First-principles data

We ran r²SCAN on tetragonal B2BaIrRu (I-4m2) and found that its magnetization M is 0.00 μB/atom.
We ran isotropic Eliashberg theory in PBEsol on tetragonal H5Li4Rh (I4/m) and found that its superconducting critical temperature T_c from the isotropic Eliashberg equations is 4.4 K.
When trigonal H4Mg3O (P-3m1) (temperature: 300) is calculated with Boltzmann equation in r2SCAN+rVV10, the mean relative phonon linewidth at 300 K (dispersion-corrected r2SCAN) is 1.4 % and the wave-like tunneling fraction of the lattice thermal conductivity at 300 K from the Boltzmann transport equation with r2SCAN is 1.00 %.
We ran r²SCAN on HgZnTe2 (R3m) (temperature: 300) and found that its κ_L,c(300 K) from DFT (r2SCAN) + phonon BTE is 1.30 W m-1 K-1.
We ran HSE06, intrinsic part, bands filled at 300 K on hexagonal AsCHfTa (P63mc) and found that its intrinsic spin Hall conductivity calculated with HSE06 is -1094 ħ/e S/cm and its HSE06 intrinsic SHC for a spin current polarized along its flow direction is 195 ħ/e S/cm.
When orthorhombic AsIn3Te3 (Pmm2) is calculated with r²SCAN, the magnetization M is 0.00 μB/atom.
We ran GGA-PBEsol on hexagonal AsC2Hf2PTa2 (P-6m2) and found that its E_f is -0.97 eV per atom.
We ran r2SCAN+U+rVV10 on monoclinic Br4MgMn2Pb2Se3 (C2/m) and found that its maximum on-site magnetic moment is 4.45 μB, its magnetization is 0.00 T and its energy of the lowest non-ferromagnetic order relative to the ferromagnetic state is -21 meV per magnetic atom.
We ran isotropic Eliashberg theory in r2SCAN on tetragonal Au2Be3Pd (P4mm) and found that its superconducting critical temperature T_c from the isotropic Eliashberg equations is 0.6 K.
When rhombohedral Ba2BiO6Sb is calculated with derived from HSE06, and from the Bethe-Salpeter equation (on r2SCAN's bands, from G0W0's gap), with any spin-orbit correction, the E_opt (lowest bright exciton, with any SOC correction) is 3.74 eV.
We ran r2SCAN+D4 on trigonal Ge2Sb2Te5 (remark: only rough, in a semimetal) and found that its second-largest principal plasma energy ħω_p as a fraction of the largest is 1.
When tetragonal BaNa2O (P4/nmm) is calculated with r²SCAN, the V/N is 29.2 Å^3/atom.